Computed values

PBE+D3 gives tetragonal CdSn₃O₄ (space group P4mm) a hole mass (harmonic mean over directions) of 0.940 m_e.
TASK predicts that cubic K₃TeF (space group Pm-3m) (ε_biax = -1.2% in the (001) plane) has a hole mass (harmonic mean over directions) of 0.952 m_e.
DFT-PBE gives cubic Pb₂ZrSnO₆ (space group Fm-3m) (remark: doubtful) a hole mass (harmonic mean over directions) of 1.585 m_e.
DFT-PBEsol predicts that MgZn3O4 (space group Cc) has a hole mass (harmonic mean over directions) of 0.666 m_e.